First-principles data

In3PAs2 (P3m1, No. 156) by AM05 => volume per atom 27.4 Å3/atom
WMoSeTe3 (P3m1), -1.5% biaxial strain in the (0001) plane by rev-vdW-DF2 => volume per atom 23.6 Å3/atom